DFT results

| compound | symmetry | theory | energy relative to the composition-weighted average of HgSe and HgS in their F-43m forms [meV atom⁻¹] |
|---|---|---|---|
| Hg2SeS | P-4m2 | r2SCAN+D3(BJ) | 4.691 |